DFT results

Formula, Symmetry, System, Functional, Volume [Å³ per atom]
InB5N6, R32, -, PBE+D3(BJ), 10.1
Pb7S5Te2, C2/m, -0.75% uniaxial strain along [010], PET-OMat-S (machine-learned potential), 29.3
HfCrSb2, P-3m1, -, PET-OMat-S (machine-learned potential), 22.8
TiMo2ReS8, Pmm2, "biaxial ε∥ = +1%, (010) plane", PBE+D3(BJ), 17.4
Ti2NbVO8, Immm, "biaxial ε∥ = -2.4%, (010) plane", PET-OMat-S (machine-learned potential), 10.7
GdGaO3, C2/m, -, GGA-PBEsol, 13.6
ordered PtGe0.5Si0.5, Pmc2_1, -, SevenNet-0 (machine-learned potential), 16.4
Pb3SnTi2O9, Cmmm, -, LDA, 12.3